Compound & Symmetry & Case & Theory & Lowest optical phonon at the zone centre (negative if imaginary) [cm⁻¹] \\
\hline
Ta$_{5}$Cr & C2/m & -2% uniaxial strain along [001] & PET-OMat-S (machine-learned potential) & 89.63 \\